Calculated properties

crystal	space group	theory	net spin moment [μB/atom]
ScIrFeB<sub>2</sub> (scandium iridium iron boride)	I-4m2, #119	r2SCAN+rVV10	0.5